Relaxed structures from a DFT study of P on N's site in Al7BN8 (Cm)

They can include metastable forms and reference structures, such as a clean host or a free molecule. Learned potentials proposed many of the starting structures, and made any amorphous part.

A periodic cell (Al42B6N47P), relaxed in HSE06:
96
Lattice="9.7657 0 0.0055 4.8829 -9.1373 0.0027 -0.0177 0 -10.5579" pbc="T T T"
N 12.894 -6.078 -10.54
N 8.012 -3.061 -10.543
Al -0.009 -0.001 -10.531
N 3.108 -0.001 -10.523
Al 4.985 -0.001 -10.542
N 5.485 -7.585 -9.685
N 10.367 -7.591 -9.661
Al 12.227 -7.573 -9.682
Al 7.345 -1.566 -9.685
N 10.369 -1.552 -9.682
N 5.485 -1.547 -9.664
Al 7.375 -7.639 -9.628
Al 2.483 -4.599 -9.645
N 10.366 -4.616 -9.631
N 5.484 -4.522 -9.633
Al 7.366 -4.54 -9.642
Al 2.493 -1.499 -9.63
Al 4.799 -7.37 -7.977
Al 9.682 -1.767 -7.974
Al 9.92 -7.625 -7.861
Al 9.829 -4.616 -7.853
Al 4.946 -4.522 -7.855
Al 5.038 -1.513 -7.864
N 8.03 -7.729 -7.802
N 12.711 -7.426 -7.823
N 3.03 -4.684 -7.803
N 7.913 -4.455 -7.799
N 7.829 -1.712 -7.826
N 3.149 -1.411 -7.805
Al 7.382 -6.111 -6.989
N 10.591 -6.094 -6.991
B 12.19 -6.071 -6.995
N 5.539 -6.018 -7.001
B 7.307 -3.066 -6.998
N 10.422 -3.118 -7
Al 2.5 -3.028 -6.992
N 5.708 -3.043 -6.993
P 0.795 0.001 -7.03
B 2.727 -0.001 -7.008
N 5.601 0 -6.989
Al 7.45 0 -6.978
N 12.744 -6.091 -5.402
N 7.862 -3.047 -5.404
N 3.088 -0.001 -5.385
Al 4.88 -6.101 -5.28
N 7.999 -6.1 -5.256
N 3.116 -3.039 -5.259
Al 4.993 -3.048 -5.252
Al 9.764 -3.037 -5.278
Al 4.959 -0.001 -5.26
Al 9.876 -6.091 -5.249
N 7.928 -0.001 -5.191
Al -0.008 0 -5.005
Al 7.385 -7.599 -4.362
N 5.489 -4.593 -4.364
Al 7.37 -4.605 -4.372
Al 2.487 -4.533 -4.375
N 10.372 -4.544 -4.362
Al 2.502 -1.54 -4.365
N 5.493 -7.562 -4.282
N 10.374 -7.618 -4.333
Al 12.235 -7.617 -4.333
N 10.376 -1.575 -4.28
N 5.491 -1.52 -4.336
Al 7.352 -1.521 -4.335
Al 9.834 -7.603 -2.565
Al 9.84 -4.589 -2.59
Al 4.957 -4.549 -2.593
Al 4.951 -1.535 -2.568
N 12.806 -7.741 -2.494
Al 4.961 -7.603 -2.519
N 7.919 -7.486 -2.507
N 7.923 -4.703 -2.524
N 3.041 -4.436 -2.527
N 3.036 -1.652 -2.51
Al 9.844 -1.535 -2.517
N 7.924 -1.397 -2.497
N 5.723 -6.061 -1.739
B 7.343 -6.087 -1.72
N 10.428 -6.09 -1.714
Al 12.265 -6.08 -1.701
B 2.461 -3.051 -1.723
Al 7.382 -3.059 -1.704
N 10.606 -3.077 -1.736
N 5.545 -3.047 -1.717
N 0.659 0 -1.695
Al 2.497 -0.001 -1.693
N 5.712 0 -1.734
B 7.341 0 -1.712
N 7.865 -6.089 -0.126
N 2.983 -3.05 -0.128
N 7.872 -0.001 -0.117
Al 9.757 -6.097 -0.006
Al 5.026 -6.047 -0.01
Al 9.909 -3.091 -0.008
Al 4.875 -3.042 -0.009

A periodic cell (Al42B6N47P, charge -1, net moment 1 μB), relaxed in HSE06:
96
Lattice="9.7657 0 0.0055 4.8829 -9.1373 0.0027 -0.0177 0 -10.5579" pbc="T T T"
Al 4.87 -9.136 -10.529
N 7.982 -9.133 -10.511
N 8.003 -3.066 -10.533
Al 4.976 -0.009 -10.54
N 5.486 -7.582 -9.684
N 10.367 -7.595 -9.672
Al 12.229 -7.574 -9.721
Al 2.486 -4.596 -9.683
N 5.479 -1.552 -9.653
Al 7.339 -1.574 -9.668
N 10.362 -1.548 -9.672
Al 7.375 -7.633 -9.625
N 10.367 -4.612 -9.641
N 5.486 -4.527 -9.635
Al 7.367 -4.548 -9.639
Al 2.487 -1.492 -9.614
Al 4.795 -7.365 -7.978
Al 9.682 -1.764 -7.964
Al 9.919 -7.625 -7.872
N 12.708 -7.433 -7.866
Al 9.83 -4.615 -7.863
Al 4.943 -4.525 -7.858
Al 5.033 -1.513 -7.855
N 8.029 -7.729 -7.8
N 3.031 -4.671 -7.848
N 7.915 -4.457 -7.798
N 7.827 -1.714 -7.809
N 3.145 -1.409 -7.789
P 5.674 -9.131 -7.022
N 10.485 -9.134 -6.988
Al 12.335 -9.12 -6.967
Al 7.381 -6.11 -6.982
N 10.581 -6.095 -7.014
B 12.193 -6.076 -7.034
N 5.538 -6.017 -6.995
B 7.309 -3.059 -6.987
N 10.423 -3.121 -7
Al 2.503 -3.046 -6.986
N 5.706 -3.044 -6.989
B 2.729 -0.004 -6.996
N 12.733 -6.09 -5.531
N 7.867 -3.044 -5.402
N 3.096 -0.005 -5.384
Al 9.857 -9.131 -5.251
Al 4.853 -6.101 -5.263
N 8.007 -6.101 -5.253
Al 9.893 -6.091 -5.254
Al 9.775 -3.043 -5.272
N 12.803 -9.111 -5.174
N 3.111 -3.063 -5.247
Al 4.987 -3.05 -5.247
Al 9.751 0.001 -4.994
Al 7.391 -7.601 -4.356
N 5.496 -4.588 -4.365
Al 7.373 -4.606 -4.366
N 10.383 -4.548 -4.362
Al 2.505 -1.551 -4.359
N 5.502 -7.571 -4.284
N 10.387 -7.614 -4.334
Al 12.27 -7.543 -4.289
Al 2.52 -4.602 -4.335
N 10.376 -1.575 -4.279
N 5.492 -1.522 -4.335
Al 7.355 -1.51 -4.329
Al 9.854 -7.608 -2.564
Al 4.916 -4.57 -2.599
Al 9.859 -4.586 -2.589
Al 4.942 -1.544 -2.564
Al 4.918 -7.586 -2.528
N 7.932 -7.478 -2.502
N 7.935 -4.712 -2.52
N 3.016 -4.303 -2.465
N 3.032 -1.61 -2.508
Al 9.836 -1.527 -2.514
N 7.921 -1.439 -2.494
N 12.779 -7.875 -2.429
Al 12.305 -6.08 -1.811
N 5.536 -9.124 -1.693
Al 7.374 -9.116 -1.688
N 5.739 -6.063 -1.736
B 7.353 -6.088 -1.727
N 10.448 -6.091 -1.724
N 5.54 -3.062 -1.718
Al 7.377 -3.08 -1.702
N 10.591 -3.055 -1.726
B 2.461 -3.016 -1.712
N 5.697 -0.024 -1.723
B 7.342 -0.036 -1.698
N 7.878 -6.09 -0.12
N 2.98 -3.02 -0.107
N 7.87 -0.03 -0.093
Al 9.773 -6.097 -0.02
N 12.91 -6.077 -0.033
Al 5.021 -6.049 -0.021
Al 9.9 -3.083 -0.006
Al 4.871 -3.044 -0.01

A periodic cell (Al42B6N47P, charge -2), relaxed in HSE06 with forces of up to 0.12 eV/Å left:
96
Lattice="9.7657 0 0.0055 4.8829 -9.1373 0.0027 -0.0177 0 -10.5579" pbc="T T T"
Al 4.865 -9.132 -10.534
N 7.971 -9.129 -10.504
N 7.993 -3.071 -10.526
Al 4.965 -0.017 -10.539
Al 12.231 -7.574 -9.757
N 5.486 -7.578 -9.682
N 10.366 -7.6 -9.683
Al 2.489 -4.593 -9.717
N 10.368 -4.608 -9.651
Al 7.333 -1.581 -9.653
N 10.355 -1.543 -9.665
Al 7.374 -7.627 -9.62
Al 7.367 -4.556 -9.636
N 5.488 -4.531 -9.636
N 5.473 -1.557 -9.645
Al 2.48 -1.485 -9.598
Al 4.791 -7.359 -7.978
Al 9.682 -1.761 -7.956
Al 9.919 -7.627 -7.882
N 12.705 -7.441 -7.905
N 3.032 -4.66 -7.886
Al 9.83 -4.614 -7.872
Al 4.941 -4.527 -7.859
N 8.029 -7.729 -7.796
N 7.916 -4.458 -7.797
N 7.828 -1.713 -7.797
Al 5.031 -1.515 -7.846
N 3.143 -1.409 -7.775
B 12.194 -6.08 -7.073
P 5.674 -9.127 -7.017
N 10.488 -9.131 -6.989
Al 12.339 -9.103 -6.959
Al 7.379 -6.11 -6.973
N 10.573 -6.096 -7.037
N 5.536 -6.016 -6.986
Al 2.508 -3.063 -6.977
B 7.311 -3.055 -6.977
N 10.425 -3.123 -7.001
N 5.707 -3.044 -6.985
B 2.731 -0.007 -6.983
N 12.72 -6.092 -5.624
N 7.874 -3.04 -5.4
N 3.106 -0.01 -5.382
N 8.019 -6.101 -5.252
Al 9.914 -6.091 -5.259
Al 9.786 -3.049 -5.265
Al 9.87 -9.125 -5.244
N 12.801 -9.089 -5.161
Al 4.822 -6.101 -5.237
N 3.111 -3.087 -5.235
Al 4.985 -3.054 -5.24
Al 14.631 -9.133 -4.985
Al 7.402 -7.602 -4.35
N 5.512 -4.582 -4.367
Al 7.382 -4.607 -4.36
N 10.394 -4.552 -4.362
Al 2.507 -1.564 -4.354
N 5.521 -7.579 -4.288
N 10.399 -7.611 -4.334
Al 2.554 -4.676 -4.29
N 10.375 -1.574 -4.278
N 5.492 -1.522 -4.333
Al 7.357 -1.499 -4.323
Al 12.305 -7.47 -4.246
Al 9.879 -7.613 -2.562
Al 4.865 -4.603 -2.612
Al 9.883 -4.58 -2.587
Al 4.932 -1.558 -2.561
Al 4.865 -7.554 -2.546
N 7.95 -7.472 -2.498
N 7.95 -4.718 -2.516
N 3.025 -1.572 -2.505
N 7.915 -1.476 -2.491
Al 9.826 -1.514 -2.511
N 12.749 -7.965 -2.388
N 2.987 -4.21 -2.422
Al 12.345 -6.077 -1.913
N 5.524 -9.104 -1.698
Al 7.363 -9.092 -1.688
N 5.762 -6.066 -1.734
B 7.362 -6.088 -1.732
N 10.467 -6.09 -1.73
N 5.529 -3.083 -1.722
Al 7.366 -3.104 -1.701
B 2.453 -2.973 -1.698
N 10.576 -3.03 -1.716
N 5.681 -0.05 -1.712
B 7.334 -0.075 -1.684
N 7.891 -6.091 -0.112
N 12.913 -6.076 -0.073
N 2.977 -2.992 -0.089
N 7.867 -0.055 -0.076
Al 9.786 -6.096 -0.034
Al 5.02 -6.05 -0.033
Al 9.889 -3.075 -0.004
Al 4.866 -3.048 -0.013

A periodic cell (Al42B6N47P, charge +6), relaxed in DD-RSH-CAM with forces of up to 0.13 eV/Å left:
96
Lattice="9.7657 0 0.0055 4.8829 -9.1373 0.0027 -0.0177 0 -10.5579" pbc="T T T"
Al 4.967 -6.072 -10.541
N 12.875 -6.132 -10.546
Al 9.85 -3.066 -10.538
N 7.992 -3.005 -10.549
Al 4.963 0 -10.528
N 5.48 -7.663 -9.679
Al 7.369 -7.634 -9.701
N 10.343 -7.58 -9.672
Al 12.201 -7.607 -9.689
N 5.46 -1.558 -9.674
Al 2.486 -1.503 -9.704
Al 7.318 -1.53 -9.692
N 10.363 -1.475 -9.676
Al 12.24 -4.674 -9.602
N 10.366 -4.588 -9.634
N 5.485 -4.55 -9.636
Al 7.358 -4.463 -9.604
Al 4.8 -7.397 -8.012
Al 9.683 -1.741 -8.009
N 7.973 -7.779 -7.868
Al 9.941 -7.59 -7.89
Al 4.957 -4.571 -7.871
Al 9.84 -4.566 -7.868
Al 5.057 -1.547 -7.892
N 3.09 -1.357 -7.871
N 12.758 -7.493 -7.812
N 3.04 -4.719 -7.794
N 7.923 -4.417 -7.791
N 7.875 -1.643 -7.817
B 3.019 0.001 -7.18
N 5.554 -6.125 -7.013
Al 7.397 -6.084 -7.031
N 10.603 -6.057 -7.017
B 12.193 -6.028 -6.984
Al 2.515 -3.052 -7.033
N 5.718 -3.08 -7.019
B 7.31 -3.109 -6.986
N 10.437 -3.011 -7.01
N 5.614 0 -7.039
Al 7.433 0 -7.011
N 3.093 0.001 -5.681
N 12.728 -6.079 -5.404
N 7.844 -3.058 -5.407
P 0.097 -0.002 -5.399
Al 4.844 -6.113 -5.318
N 8.016 -6.06 -5.311
Al 9.891 -6.031 -5.289
N 3.133 -3.076 -5.314
Al 5.008 -3.107 -5.292
Al 9.726 -3.025 -5.315
Al 4.977 0 -5.347
N 8.156 0 -5.136
Al 2.664 -1.471 -4.651
Al 7.548 -7.666 -4.648
N 5.492 -7.781 -4.475
N 10.374 -1.357 -4.471
N 10.333 -7.621 -4.428
Al 12.169 -7.558 -4.394
N 5.477 -4.665 -4.352
Al 7.361 -4.622 -4.356
Al 2.478 -4.515 -4.359
N 10.359 -4.473 -4.35
Al 7.285 -1.579 -4.397
N 5.45 -1.517 -4.431
Al 8.947 0 -2.976
N 7.855 -7.676 -2.819
N 2.973 -1.461 -2.822
Al 9.773 -7.605 -2.653
Al 4.891 -1.533 -2.656
N 12.657 -7.82 -2.574
Al 6.005 -7.436 -2.627
Al 9.82 -4.619 -2.582
Al 4.936 -4.519 -2.585
Al 1.124 -1.702 -2.629
N 7.771 -1.314 -2.575
N 7.918 -4.606 -2.458
N 3.034 -4.53 -2.46
N 0.697 -0.001 -1.856
N 10.396 -6.139 -1.758
N 5.513 -2.999 -1.76
Al 2.715 0 -1.769
N 5.545 0 -1.753
Al 12.25 -6.216 -1.705
N 5.821 -5.92 -1.667
N 10.704 -3.218 -1.664
Al 7.367 -2.921 -1.708
B 7.098 -0.001 -1.692
B 7.295 -5.588 -1.467
B 2.413 -3.55 -1.469
N 7.799 0 -0.194
N 7.876 -5.994 -0.128
N 2.994 -3.144 -0.13
Al 9.719 0 -0.075
Al 9.781 -6.072 -0.023
Al 4.899 -3.066 -0.025
N 3.109 0 -0.028

A periodic cell (Al42B6N47P, charge +5, net moment 1 μB), relaxed in DD-RSH-CAM with forces of up to 0.17 eV/Å left:
96
Lattice="9.7657 0 0.0055 4.8829 -9.1373 0.0027 -0.0177 0 -10.5579" pbc="T T T"
Al 4.847 -3.135 -10.514
N 8.001 -3.108 -10.531
N 3.151 -0.074 -10.547
Al 5.017 -0.075 -10.534
N 12.997 -6.127 -10.348
Al 12.256 -7.729 -9.766
Al 7.48 -4.707 -9.821
N 10.286 -4.655 -9.655
Al 12.116 -4.594 -9.66
Al 7.329 -1.631 -9.674
N 10.387 -1.585 -9.678
Al 2.509 -1.54 -9.664
Al 7.477 -7.748 -9.637
N 10.408 -7.645 -9.61
N 5.481 -1.625 -9.61
N 5.553 -7.782 -9.525
N 5.487 -4.663 -9.527
Al 4.112 -5.949 -8.242
P 4.971 -8.342 -8.044
N 13.154 -7.791 -8.044
N 7.881 -4.881 -8.01
Al 9.704 -1.701 -8
Al 9.731 -4.609 -7.881
Al 5.012 -1.482 -7.854
N 7.993 -7.919 -7.77
Al 9.908 -7.602 -7.837
Al 6.08 -4.393 -7.776
N 3.077 -1.392 -7.76
N 2.81 -4.766 -7.74
N 7.874 -1.651 -7.719
N 10.475 -9.095 -6.974
Al 12.294 -9.098 -6.958
Al 7.359 -6.357 -6.972
N 5.501 -5.981 -7.03
N 10.379 -3.051 -7.023
Al 2.477 -3.025 -6.957
B 2.997 -0.073 -6.986
N 10.519 -6.057 -6.916
N 5.819 -2.852 -6.859
B 11.928 -5.686 -6.684
B 7.266 -2.55 -6.66
N 3.024 -0.015 -5.468
N 12.664 -6.011 -5.397
N 7.876 -2.938 -5.355
N 7.954 -6.096 -5.27
Al 4.844 -6.029 -5.31
Al 9.769 -3.019 -5.272
Al 9.835 -9.124 -5.223
N 12.852 -9.083 -5.223
Al 9.802 -6.081 -5.167
N 3.1 -3.048 -5.248
Al 4.96 -3.029 -5.178
Al 4.879 -9.097 -5.024
Al 7.378 -7.584 -4.365
N 5.483 -7.545 -4.393
Al 7.348 -4.601 -4.358
Al 2.521 -1.55 -4.362
N 10.404 -1.51 -4.387
N 10.36 -7.617 -4.321
Al 12.21 -7.579 -4.313
N 5.477 -4.579 -4.348
Al 2.45 -4.479 -4.275
N 10.337 -4.517 -4.34
N 5.475 -1.488 -4.3
Al 7.336 -1.438 -4.265
Al 4.957 -7.636 -2.58
N 7.932 -7.536 -2.552
Al 4.965 -4.575 -2.566
Al 9.833 -4.618 -2.558
Al 9.867 -1.55 -2.574
N 12.821 -7.745 -2.489
Al 9.859 -7.641 -2.542
N 7.92 -4.749 -2.523
N 3.046 -4.459 -2.468
N 3.034 -1.694 -2.513
Al 4.947 -1.575 -2.52
N 7.943 -1.414 -2.5
B 7.372 -6.181 -1.783
N 5.731 -6.137 -1.757
N 10.604 -3.079 -1.752
N 10.474 -6.124 -1.689
Al 12.31 -6.104 -1.652
B 2.456 -3.073 -1.725
N 5.547 -3.095 -1.662
Al 7.381 -3.086 -1.709
B 7.346 -0.07 -1.719
N 0.682 -0.015 -1.745
Al 2.521 -0.037 -1.714
N 5.732 -0.04 -1.714
N 7.862 -6.244 -0.21
N 7.885 -0.099 -0.162
N 2.975 -3.104 -0.083
Al 9.765 -0.126 -0.069
Al 5.155 -6.161 -0.031
Al 9.773 -6.175 -0.018
Al 9.892 -3.117 -0.034

A periodic cell (Al42B6N47P, charge +4), relaxed in DD-RSH-CAM with forces of up to 0.20 eV/Å left:
96
Lattice="9.7657 0 0.0055 4.8829 -9.1373 0.0027 -0.0177 0 -10.5579" pbc="T T T"
Al 5.127 -6.182 -10.543
Al 4.858 -3.141 -10.516
N 8.013 -3.118 -10.542
N 3.154 -0.079 -10.538
Al 5.018 -0.074 -10.528
N 12.991 -6.154 -10.367
Al 7.476 -4.712 -9.829
Al 12.271 -7.748 -9.741
N 10.305 -4.672 -9.66
Al 2.509 -1.56 -9.675
Al 7.329 -1.645 -9.675
N 10.411 -1.64 -9.724
Al 7.461 -7.757 -9.616
N 10.414 -7.653 -9.602
Al 12.145 -4.625 -9.649
N 5.479 -1.627 -9.61
N 5.513 -4.651 -9.547
N 5.558 -7.798 -9.45
Al 4.114 -6.049 -8.118
N 13.117 -7.805 -8.01
N 7.878 -4.879 -8.017
Al 9.69 -1.67 -8.049
P 4.96 -8.471 -7.933
Al 9.727 -4.598 -7.891
Al 5.005 -1.479 -7.853
N 8.002 -7.907 -7.758
Al 9.91 -7.597 -7.832
Al 6.064 -4.371 -7.792
N 3.073 -1.386 -7.759
N 2.822 -4.781 -7.734
N 7.845 -1.687 -7.733
N 10.462 -9.097 -6.969
Al 12.28 -9.121 -6.965
Al 7.341 -6.346 -6.965
N 5.517 -5.898 -6.977
Al 2.469 -3.024 -6.962
N 10.373 -3.036 -7.047
B 2.993 -0.061 -6.983
N 10.518 -6.048 -6.914
N 5.8 -2.846 -6.849
B 11.928 -5.686 -6.679
B 7.251 -2.557 -6.667
N 3.026 -0.006 -5.46
N 12.668 -6.004 -5.387
N 7.872 -2.937 -5.358
N 7.957 -6.089 -5.261
Al 4.857 -6.011 -5.279
Al 9.77 -2.99 -5.292
Al 9.833 -9.117 -5.219
N 12.863 -9.079 -5.236
Al 4.932 -9.032 -5.182
Al 9.803 -6.074 -5.17
N 3.095 -3.041 -5.247
Al 4.958 -3.023 -5.17
Al 7.374 -7.573 -4.353
N 5.485 -7.526 -4.366
Al 7.349 -4.59 -4.355
N 10.334 -4.501 -4.355
Al 2.509 -1.539 -4.365
N 10.396 -1.462 -4.419
N 10.367 -7.61 -4.321
Al 12.224 -7.587 -4.318
N 5.479 -4.56 -4.319
Al 2.449 -4.475 -4.274
N 5.487 -1.479 -4.301
Al 7.359 -1.425 -4.272
Al 4.958 -7.649 -2.57
Al 9.836 -4.619 -2.571
Al 9.871 -1.525 -2.593
N 12.82 -7.752 -2.488
Al 9.864 -7.644 -2.542
N 7.936 -7.54 -2.544
N 7.925 -4.75 -2.521
Al 4.973 -4.581 -2.542
N 3.051 -4.467 -2.469
N 3.035 -1.695 -2.515
Al 4.951 -1.572 -2.525
N 7.947 -1.414 -2.5
B 7.371 -6.19 -1.763
N 10.609 -3.08 -1.782
N 5.731 -6.147 -1.725
N 10.472 -6.124 -1.696
B 2.457 -3.087 -1.733
N 5.552 -3.086 -1.664
Al 7.386 -3.084 -1.713
B 7.356 -0.073 -1.711
N 0.683 -0.014 -1.718
Al 2.52 -0.04 -1.703
N 5.735 -0.041 -1.708
Al 12.31 -6.117 -1.645
N 7.875 -6.255 -0.203
N 7.895 -0.112 -0.152
N 2.991 -3.127 -0.085
Al 9.909 -3.14 -0.056
Al 9.783 -6.189 -0.016
Al 9.787 -0.128 -0.016

A periodic cell (Al42B6N47P, charge +3, net moment 1 μB), relaxed in DD-RSH-CAM with forces of up to 0.17 eV/Å left:
96
Lattice="9.7657 0 0.0055 4.8829 -9.1373 0.0027 -0.0177 0 -10.5579" pbc="T T T"
Al 4.831 -3.053 -10.552
N 12.9 -6.069 -10.534
N 7.999 -3.061 -10.541
N 3.091 -0.008 -10.504
Al 4.966 -0.012 -10.529
Al 7.338 -1.467 -9.914
Al 12.224 -7.563 -9.711
Al 2.462 -4.591 -9.652
N 5.467 -1.566 -9.659
N 10.278 -1.569 -9.731
Al 2.367 -1.484 -9.717
N 5.5 -7.645 -9.643
Al 7.394 -7.642 -9.624
N 10.365 -7.604 -9.644
N 10.336 -4.617 -9.623
N 5.469 -4.541 -9.608
Al 7.339 -4.531 -9.635
Al 9.415 -1.916 -8.121
N 7.722 -1.318 -8.085
Al 4.821 -7.362 -7.989
Al 9.952 -7.633 -7.858
Al 4.906 -4.558 -7.852
Al 5.848 -1.596 -7.871
N 12.76 -7.356 -7.817
Al 9.838 -4.671 -7.846
N 3.006 -4.607 -7.799
N 8.049 -7.695 -7.731
N 7.901 -4.484 -7.722
N 2.457 -1.043 -7.619
P 0.933 -0.338 -7.223
Al 12.329 -8.971 -6.99
N 5.542 -6.075 -6.985
N 10.613 -6.112 -6.975
B 12.204 -6.04 -6.959
N 10.303 -3.116 -7.033
Al 2.368 -3.032 -6.957
N 5.58 -0.023 -6.969
B 7.838 -8.93 -6.859
Al 7.381 -6.139 -6.917
N 5.785 -3.182 -6.916
B 7.245 -3.517 -6.722
N 7.992 -9.065 -5.353
N 12.755 -6.068 -5.406
N 7.853 -3.134 -5.384
N 12.887 -9.134 -5.253
Al 4.878 -6.088 -5.26
Al 9.751 -3.08 -5.277
N 3.106 -3.009 -5.292
N 8.014 -6.093 -5.214
Al 9.896 -6.097 -5.229
Al 4.973 -3.056 -5.212
Al 4.995 0.001 -5.225
Al 4.924 -9.128 -5.005
Al 2.495 -4.518 -4.363
N 10.388 -4.547 -4.362
N 10.398 -1.572 -4.361
Al 2.526 -1.533 -4.355
Al 7.361 -1.523 -4.363
N 5.526 -7.573 -4.327
Al 7.415 -7.559 -4.297
N 10.405 -7.623 -4.329
Al 12.259 -7.606 -4.347
Al 7.354 -4.658 -4.276
N 5.479 -4.6 -4.332
N 5.505 -1.525 -4.342
Al 9.855 -7.6 -2.553
Al 9.851 -4.604 -2.59
Al 4.949 -4.55 -2.557
Al 4.969 -1.535 -2.557
Al 9.847 -1.536 -2.556
N 12.817 -7.719 -2.54
Al 4.969 -7.603 -2.541
N 7.936 -7.478 -2.473
N 7.932 -4.723 -2.485
N 3.04 -4.416 -2.523
N 3.045 -1.643 -2.521
N 7.935 -1.419 -2.548
B 12.224 -9.078 -1.752
B 2.452 -3.05 -1.752
N 10.606 -3.071 -1.775
Al 7.39 -9.133 -1.695
N 10.592 -9.133 -1.729
N 5.725 -6.081 -1.724
B 7.349 -6.098 -1.692
N 10.44 -6.09 -1.701
Al 12.273 -6.069 -1.704
Al 7.379 -3.073 -1.718
N 5.544 -3.047 -1.697
N 0.672 -0.003 -1.736
N 12.756 -9.066 -0.239
N 7.86 -6.093 -0.08
Al 9.892 -3.123 -0.064
N 2.955 -3.036 -0.105
Al 5.027 -6.065 0.001
Al 9.755 -6.105 -0.004
Al 9.753 -0.002 -0.033

A periodic cell (Al42B6N47P, charge +2), relaxed in DD-RSH-CAM with forces of up to 0.17 eV/Å left:
96
Lattice="9.7657 0 0.0055 4.8829 -9.1373 0.0027 -0.0177 0 -10.5579" pbc="T T T"
N 12.892 -6.049 -10.537
N 7.996 -3.064 -10.545
Al 4.831 -3.038 -10.546
N 3.096 -0.001 -10.503
Al 4.971 -0.006 -10.524
Al 7.365 -1.466 -9.901
N 5.5 -7.596 -9.711
Al 12.236 -7.549 -9.701
N 5.486 -1.557 -9.657
N 10.269 -1.555 -9.725
Al 2.361 -1.454 -9.669
Al 7.383 -7.631 -9.635
N 10.375 -7.599 -9.645
Al 2.461 -4.574 -9.644
N 10.336 -4.614 -9.617
N 5.469 -4.527 -9.614
Al 7.338 -4.529 -9.632
Al 9.463 -1.85 -8.073
N 7.735 -1.329 -8.074
Al 4.874 -7.426 -8.014
Al 9.952 -7.637 -7.858
Al 4.902 -4.568 -7.855
Al 5.863 -1.591 -7.865
N 12.78 -7.346 -7.823
Al 9.837 -4.663 -7.84
N 3.005 -4.588 -7.797
N 8.056 -7.698 -7.743
N 7.899 -4.493 -7.72
N 2.453 -1.062 -7.637
P 0.884 -0.228 -7.152
Al 12.355 -8.966 -6.986
N 5.541 -6.079 -7.004
N 10.616 -6.115 -6.977
B 12.212 -6.047 -6.969
N 10.3 -3.12 -7.022
Al 2.364 -2.991 -6.957
N 5.602 -0.018 -6.967
B 7.796 -8.954 -6.878
Al 7.376 -6.152 -6.925
N 5.787 -3.183 -6.919
B 7.248 -3.521 -6.724
N 8.001 -9.083 -5.352
N 12.759 -6.077 -5.406
N 7.854 -3.143 -5.38
Al 4.884 -6.115 -5.276
Al 9.757 -3.085 -5.266
N 3.104 -3.015 -5.285
N 8.013 -6.106 -5.217
Al 9.898 -6.109 -5.231
Al 4.971 -3.062 -5.217
Al 4.995 -0.007 -5.232
N 8.008 -0.006 -5.242
Al 0.074 -0.053 -5.039
N 10.389 -4.563 -4.358
Al 2.496 -4.526 -4.368
Al 7.366 -1.523 -4.359
N 5.52 -7.599 -4.329
Al 7.406 -7.579 -4.308
N 10.411 -7.632 -4.328
Al 12.27 -7.621 -4.347
Al 7.353 -4.667 -4.283
N 5.476 -4.612 -4.344
N 10.39 -1.615 -4.296
Al 2.513 -1.542 -4.346
N 5.507 -1.534 -4.34
Al 4.973 -7.609 -2.551
Al 9.853 -7.602 -2.556
Al 9.854 -4.601 -2.585
Al 4.947 -4.549 -2.569
Al 4.968 -1.535 -2.557
N 12.818 -7.717 -2.533
N 7.935 -7.481 -2.479
N 7.932 -4.72 -2.49
N 3.039 -4.415 -2.522
N 3.047 -1.644 -2.511
Al 9.843 -1.545 -2.532
N 7.928 -1.418 -2.535
Al 7.39 -9.134 -1.689
N 10.591 -9.133 -1.726
B 12.226 -9.078 -1.745
N 5.725 -6.071 -1.742
B 7.346 -6.09 -1.699
N 10.437 -6.093 -1.702
Al 12.27 -6.067 -1.704
Al 7.374 -3.072 -1.715
N 10.606 -3.079 -1.749
B 2.449 -3.041 -1.736
N 5.538 -3.049 -1.697
N 0.674 -0.005 -1.733
N 12.759 -9.059 -0.232
N 7.868 -6.082 -0.088
N 2.954 -3.015 -0.088
Al 4.878 -9.119 -0.032
Al 9.76 -6.101 -0.001
Al 5.022 -6.044 -0.017
Al 9.889 -3.112 -0.04
